Within r²SCAN, Mo11Si5 (space group Fmm2) (no spin) is found to have a mass density of 8.54 g/cm³, a cohesive energy of the solid of 5.60 eV/atom and a N(E_F) of 0.693 per eV per atom. Within r²SCAN+rVV10, monoclinic titanyl nitrate (space group C2, monoclinic) is found to have an E_form of -1.14 eV/atom.